Computed values

CaCuSiH [#187] by DFT-r2SCAN → volume 14.2 A^3/atom
LuYSb₂ [#166] by DFT-r2SCAN → total magnetic moment per atom 0.00 μB per atom